SrCaMoAgO6 in Cm by PBEsol -> density of states within about 0.4 eV of the Fermi level 0.232 states/eV per atom
Ir2HgO6 in P-31m by SCAN -> density of states within about 0.4 eV of the Fermi level 0.615 states/eV per atom, spin polarisation near the Fermi level -2.00 %, largest spin moment on one atom 0.423 μB
MnGa in R-3m, Cu_Mn center (site 1 of 3), 1 in 13 by PBEsol -> density of states within about 0.4 eV of the Fermi level 0.811 states/eV per atom, spin polarisation near the Fermi level 1.85 %, net spin moment of the cell 26.6 μB, largest spin moment on one atom 2.563 μB
ZrPtIn5 in P4/mmm, Pb_In center (11-fold site), 1 in 20 by PBEsol -> density of states within about 0.4 eV of the Fermi level 0.470 states/eV per atom
Zn7Al in Fm-3m, Ge_Al center, 1 in 4 by HSE06 -> density of states within about 0.4 eV of the Fermi level 0.275 states/eV per atom
HfZr4TiSi4 in P4/m, neutral Ti_Zr center, 30-atom cell by PBEsol -> density of states within about 0.4 eV of the Fermi level 0.781 states/eV per atom
Au2AgIn2Sn in P-4m2, neutral Sn_Ag center, 24-atom cell by HSE06 (remark: doubtful) -> density of states within about 0.4 eV of the Fermi level 0.282 states/eV per atom
LaCoNi in P-6m2, neutral N_i center, 24-atom cell by PBEsol (remark: doubtful: the average over energy may be far from the value at the Fermi level itself, and can even change the other way) -> density of states within about 0.4 eV of the Fermi level 1.100 states/eV per atom
Sc8GaB18 in C2/c, middle pair by r2SCAN -> density of states within about 0.4 eV of the Fermi level 0.251 states/eV per atom, interaction energy of the pair (negative for attraction) -0.001 eV
Au in Fm-3m, Ge substituting for Au, 1 in 27 by OFR2 (remark: doubtful) -> density of states within about 0.4 eV of the Fermi level 0.278 states/eV per atom
RhNiCuZn in F-43m by optPBE-vdW -> density of states within about 0.4 eV of the Fermi level 1.266 states/eV per atom
TiPd4Al3 in R-3m, Ge substituting for Al (site 1 of 2), 1 in 12 by PBEsol -> density of states within about 0.4 eV of the Fermi level 0.544 states/eV per atom
Sr2Rh4Sn3Sb in C222, Pb_Sn center (5-fold site), 1 in 9 by r2SCAN -> density of states within about 0.4 eV of the Fermi level 0.531 states/eV per atom
Nb3Ru in Pm-3n, vanadium atom occupying a niobium lattice site, 1 in 24 by r2SCAN -> density of states within about 0.4 eV of the Fermi level 0.710 states/eV per atom
FePtCu2 in I-4m2 by r2SCAN+rVV10 -> density of states within about 0.4 eV of the Fermi level 0.558 states/eV per atom, spin polarisation near the Fermi level -55.68 %, largest spin moment on one atom 3.346 μB
Li8Rh4AlGa3 in P-43m by MS-PBEl -> density of states within about 0.4 eV of the Fermi level 0.311 states/eV per atom
TiIrCuAl in F-43m by mBEEF -> density of states within about 0.4 eV of the Fermi level 0.616 states/eV per atom
TaNbCo2Cu2 in Cm, neutral Co_Nb center (next to 3 Co, 9 Cu, 1 Nb and 3 Ta), 36-atom cell by PBEsol -> density of states within about 0.4 eV of the Fermi level 1.120 states/eV per atom
Ti2Si2MoC5 in P3m1, Mg_Ti center (site 1 of 2), 1 in 8 by WC -> density of states within about 0.4 eV of the Fermi level 0.273 states/eV per atom
RuPt8 in I4/mmm, Rh substituting for Pt (next to 10 Pt and 2 Ru), 1 in 24 by HSE06 -> density of states within about 0.4 eV of the Fermi level 1.079 states/eV per atom
RuPdGaAl in Pmmm by r2SCAN+SOC -> density of states within about 0.4 eV of the Fermi level 0.288 states/eV per atom
rock salt ScS in Fm-3m by PBEsol+D3(BJ) -> density of states within about 0.4 eV of the Fermi level 0.483 states/eV per atom
Ta2W2S3Se5 in P3m1, neutral V_S center (site 2 of 3), 36-atom cell by r2SCAN -> density of states within about 0.4 eV of the Fermi level 0.352 states/eV per atom
Fe2PdB2 in P4/mbm by r2SCAN+SOC -> density of states within about 0.4 eV of the Fermi level 0.572 states/eV per atom, largest spin moment on one atom 2.567 μB, largest orbital moment on one atom, in size 0.042 μB